DFT results

PBEsol gives MgFe2O3 [I4/mmm] an average volume per atom of 9.5 Å^3/atom.
MACE-MPA-0 (machine-learned potential) predicts that NiPdCoMn [#25] has an average volume per atom of 12.9 Å^3/atom.